Q: What does SevenNet-l3i5 (machine-learned potential) give for Y₆Al₃O₂ (No. 139)?
A: The G_H is 20.14 GPa, the Young's modulus (Voigt–Reuss–Hill average) is 55.42 GPa, the C11 is 129.1 GPa, the C12 is 76.94 GPa, the C13 is 46.30 GPa and the C33 is 93.04 GPa.

Task: estimate the MACE-MPA-0 (machine-learned potential) result for SbScO₃ (No. 160).
Answer: G_H 36.46 GPa, Young's modulus (Voigt–Reuss–Hill average) 95.55 GPa, VRH Poisson's ratio 0.310, isotropic aggregate V_P 5.351 km/s, transverse sound velocity v_t of the polycrystalline aggregate 2.807 km/s and elastic-constant Debye temperature T_D 375.6 K

Q: What does r²SCAN give for Mg₂Zn₂Se₃Te (No. 156)?
A: The G_H is 20.32 GPa, the Young's modulus (Voigt–Reuss–Hill average) is 53.85 GPa, the C11 is 78.62 GPa, the C12 is 38.20 GPa and the C13 is 32.23 GPa.

Task: estimate the PET-OMat-S (machine-learned potential) result for Hf₅MnRh₄ (No. 123).
Answer: G_H 49.65 GPa, Young's modulus (Voigt–Reuss–Hill average) 136.1 GPa, C11 224.5 GPa, C12 147.3 GPa, C13 148.7 GPa and C33 244.8 GPa

Q: What does MACE-MPA-0+D3(BJ) (machine-learned potential) give for 1T-Lu₂CCl₂?
A: The G_H is 19.31 GPa, the Young's modulus (Voigt–Reuss–Hill average) is 49.29 GPa, the C11 is 136.5 GPa, the C12 is 38.96 GPa, the C13 is 3.38 GPa and the C33 is 39.28 GPa.

Q: What does PET-OMat-S (machine-learned potential) give for Zr₂Ta₂C₃ (No. 12)?
A: The G_H is 128.7 GPa, the Young's modulus (Voigt–Reuss–Hill average) is 316.0 GPa, the VRH Poisson's ratio is 0.228, the isotropic aggregate V_P is 6.028 km/s, the transverse sound velocity v_t of the polycrystalline aggregate is 3.579 km/s and the elastic-constant Debye temperature T_D is 493.1 K.

Task: estimate the SevenNet-0 (machine-learned potential) result for AgAu₃O₄ (No. 1).
Answer: G_H 11.79 GPa, Young's modulus (Voigt–Reuss–Hill average) 32.24 GPa, highest zone-center phonon frequency of the computed cell 549.1 cm^-1, relative energy taking the P1̄ atomic ordering with 46% unlike-species pairs as zero 6.244 meV atom⁻¹, VRH Poisson's ratio 0.367 and isotropic aggregate V_P 2.430 km/s

Task: estimate the r²SCAN result for TaMoW₆ (No. 65).
Answer: G_H 146.3 GPa, Young's modulus (Voigt–Reuss–Hill average) 377.7 GPa, VRH Poisson's ratio 0.291, isotropic aggregate V_P 5.275 km/s, transverse sound velocity v_t of the polycrystalline aggregate 2.866 km/s and elastic-constant Debye temperature T_D 377.1 K

Task: estimate the EAM (force field) result for AgCu (No. 11).
Answer: G_H 34.15 GPa, Young's modulus (Voigt–Reuss–Hill average) 94.11 GPa, VRH Poisson's ratio 0.378, isotropic aggregate V_P 4.213 km/s, transverse sound velocity v_t of the polycrystalline aggregate 1.868 km/s and elastic-constant Debye temperature T_D 257.1 K

Q: What does PET-OMat-S (machine-learned potential) give for Ru6Ga5P (Immm)?
A: The G_H is 78.78 GPa, the Young's modulus (Voigt–Reuss–Hill average) is 209.1 GPa, the VRH Poisson's ratio is 0.327, the isotropic aggregate V_P is 5.541 km/s, the transverse sound velocity v_t of the polycrystalline aggregate is 2.807 km/s and the elastic-constant Debye temperature T_D is 392.0 K.

Task: estimate the GGA-PBEsol result for MgAs2O6 (P-31m).
Answer: G_H 82.96 GPa, Young's modulus (Voigt–Reuss–Hill average) 208.7 GPa, C11 354.7 GPa, C12 137.5 GPa and C13 56.14 GPa

Q: What does WC give for SrCa3O4 (Pm-3m)?
A: The G_H is 72.85 GPa, the Young's modulus (Voigt–Reuss–Hill average) is 178.7 GPa, the C11 is 215.0 GPa, the C12 is 55.93 GPa and the C44 is 68.72 GPa.

Q: What does MACE-MPA-0 (machine-learned potential) give for SrVSb2 (R-3m) (remark: doubtful: it relaxed to a cell whose proportions differ from the given one's by over 8%)?
A: The G_H is 17.88 GPa, the Young's modulus (Voigt–Reuss–Hill average) is 48.00 GPa, the C11 is 79.25 GPa, the C12 is 34.84 GPa, the C13 is 40.13 GPa and the C33 is 67.96 GPa.

Task: estimate the PET-MAD-S 1.6 (machine-learned potential) result for LiAgAl2Se4 (I-42m).
Answer: G_H 20.27 GPa, Young's modulus (Voigt–Reuss–Hill average) 53.26 GPa, C11 65.92 GPa, C12 45.28 GPa, C13 35.06 GPa and C33 67.80 GPa

Task: estimate the PET-OMat-S (machine-learned potential) result for Sc2IrCo (P4/mmm).
Answer: G_H 65.71 GPa, Young's modulus (Voigt–Reuss–Hill average) 170.1 GPa, C11 225.6 GPa, C12 86.69 GPa, C13 97.62 GPa and C33 228.0 GPa

Q: What does MACE-MPA-0 (machine-learned potential) give for Mg₂Hg₃SSe₄ (No. 160)?
A: The G_H is 13.85 GPa, the Young's modulus (Voigt–Reuss–Hill average) is 37.44 GPa, the C11 is 66.47 GPa, the C12 is 33.13 GPa, the C13 is 27.30 GPa and the C33 is 69.26 GPa.